Pd5Cu4Ga (P4/mmm) was studied in r²SCAN, where its d_NN(Pd–Cu) equals 2.56 Å and its d_NN(Pd–Ga) equals 2.59 Å. ZnNi2IrO6 (R3) was studied in r2SCAN+U, where its depth of the opposite-spin VBM below the overall VBM equals 0.17 eV and its energy of the other spin channel's band edge above the conduction band minimum equals 2.64 eV. CaB9N (R-3m) was studied in r²SCAN, where its electron density-of-states effective mass equals 1.4 m_0, its effective density of states at the conduction band edge at 300 K equals 4e+19 cm^-3, its gap to the next-higher conduction band equals 1.78 eV, its hole effective mass equals 0.38 m_0, its valence band DOS mass equals 0.79 m_0 and its valence-band effective DOS at 300 K equals 1.8e+19 cm^-3. Within r2SCAN+rVV10, YIn2AlSe6 (C2/c) is found to have an electron effective mass along b of 0.47 m_0, an effective electron mass m*_e (∥ [10−1]) of 0.60 m_0 and an electron m* at 24° relative to the a–b plane normal of 1.4 m_0. Within r²SCAN, Y3RuCu2 (P4/mmm) is found to have a magnitude of e²qQ/h at the Cu site of 2.88 MHz and a highest-frequency Cu NQR line of 1.44 MHz. Within r2SCAN shifted to the HSE06 gap, Na5CmO4 (Immm) is found to have a long-wavelength refractive index of 1.78, an electronic dielectric constant of 3.17, a real refractive index (589 nm) of 1.84, a birefringence Δn at long wavelengths of 0.068, a birefringence value (Δn) at λ = 589 nm of 0.086 and a photon energy at which the direct absorption coefficient reaches 1 μm⁻¹ of 2.86 eV. Within r2SCAN+rVV10, Ba2TeSe3 (Immm) is found to have a calculated energy gap of 0.0 eV. C22H24CoN4O8 (P-1) was studied in r2SCAN+rVV10, where its E_f equals -0.4 eV atom⁻¹.